crystal	symmetry	method	remark	magnetic moment per atom [μB/atom]
ErTa₂B₆	No. 191	GGA-PBE	4f moments left out	0.00